Computed values

crystal & space group & lab value & method & result \\
\hline
Zr$_{2}$SiAsTe$_{2}$ & Pccm & - & r2SCAN+rVV10 & calculated density 6.42 g/cc; decomposition energy (negative if stable) 19 meV atom⁻¹; E$_{coh}$ per atom 5.12 eV/atom; D(E$_{F}$) 0.22 per eV per atom \\
Sc$_{7}$Zr$_{3}$Si$_{6}$ & Amm2 & - & r2SCAN meta-GGA & calculated density 4.06 g/cc; E$_{coh}$ per atom 5.40 eV/atom; D(E$_{F}$) 0.581 per eV per atom \\
CaMn$_{2}$P$_{2}$ & P$\bar{3}$m1 & - & r2SCAN meta-GGA & calculated density 3.60 g/cc; decomposition energy (negative if stable) -143 meV atom⁻¹; E$_{coh}$ per atom 4.05 eV/atom \\
PrNiBi & F-43m & - & r2SCAN+rVV10 & calculated density 9.41 g/cc; decomposition energy (negative if stable) 83 meV atom⁻¹ \\
Cu$_{4}$O(SO$_{4}$) & I$\bar{4}$ & - & r2SCAN+D4 & calculated density 5.05 g/cc \\
LiBiCl$_{4}$ & I4$_{1}$/a & - & r2SCAN+rVV10 & calculated density 4.25 g/cc; decomposition energy (negative if stable) 13 meV atom⁻¹; E$_{coh}$ per atom 3.08 eV/atom \\
K$_{2}$TlInS$_{4}$ & I$\bar{4}$2m & - & r2SCAN meta-GGA & calculated density 4.19 g/cc; decomposition energy (negative if stable) 16 meV atom⁻¹; E$_{coh}$ per atom 3.21 eV/atom \\
RbNi$_{2}$Se$_{3}$ & R$\bar{3}$m & - & r2SCAN meta-GGA & calculated density 5.03 g/cc; decomposition energy (negative if stable) 2 meV atom⁻¹; E$_{coh}$ per atom 3.59 eV/atom \\
LiLuO$_{2}$ & Pnma & - & r2SCAN meta-GGA & calculated density 7.62 g/cc; decomposition energy (negative if stable) -27 meV atom⁻¹; E$_{coh}$ per atom 6.08 eV/atom \\
Sc$_{2}$TiPt$_{3}$ & P4/mmm & - & r2SCAN meta-GGA & calculated density 11.67 g/cc; E$_{coh}$ per atom 6.10 eV/atom; D(E$_{F}$) 0.731 per eV per atom \\
AlB2-type titanium diboride & P6/mmm & density = 4.5 g/cm³ (hexagonal, hP3), cohesive energy = 435 kcal/mol (298 K) & r2SCAN meta-GGA & calculated density 4.52 g/cc; E$_{coh}$ per atom 6.80 eV/atom; D(E$_{F}$) 0.12 per eV per atom \\
YMg$_{3}$Au$_{4}$ & Im$\bar{3}$m & - & DFT (PBE) & calculated density 9.95 g/cc; decomposition energy (negative if stable) 84 meV atom⁻¹; E$_{coh}$ per atom 3.23 eV/atom; D(E$_{F}$) 0.56 per eV per atom \\
BaB$_{2}$C$_{6}$ & Cccm & - & r2SCAN meta-GGA & calculated density 3.16 g/cc; decomposition energy (negative if stable) 14 meV atom⁻¹; E$_{coh}$ per atom 6.92 eV/atom; D(E$_{F}$) 0.04 per eV per atom \\
AgAlS2 & P3m1 & AgAlS2 (chalcopyrite, I-42d): density = 3.94 g/cm³ & r2SCAN meta-GGA & calculated density 4.50 g/cc; decomposition energy (negative if stable) 74 meV atom⁻¹; E$_{coh}$ per atom 3.93 eV/atom \\
Sn(NH2)2 & Cmc21 & - & r2SCAN+rVV10 & calculated density 3.41 g/cc; decomposition energy (negative if stable) 84 meV atom⁻¹; E$_{coh}$ per atom 3.40 eV/atom \\
Ca$_{3}$Ti$_{2}$ON$_{4}$ & Immm & - & r2SCAN+rVV10 & calculated density 3.51 g/cc; decomposition energy (negative if stable) 36 meV atom⁻¹; E$_{coh}$ per atom 5.83 eV/atom \\